Q: What does a mean-field microkinetic model on optB88-vdW//rev-vdW-DF2 (worse than guessing on published processes) give for thermal ALD of Ir on Ir(100) using CpIr(COD) and H₂ (doses: 10 Pa for 2 s then 100 Pa for 10 s, with 5 s purges, cod: 1,5-cyclooctadiene) (remark: this model missed its lab check; the model has no sink for the precursor's carbon, so any that stays limits growth; self-limited growth)?
A: The net number of Ir atoms deposited per unit area per cycle at 300 °C is 0.51 atoms/nm² and the net number of Ir atoms deposited per unit area per cycle at 400 °C is 0.89 atoms/nm².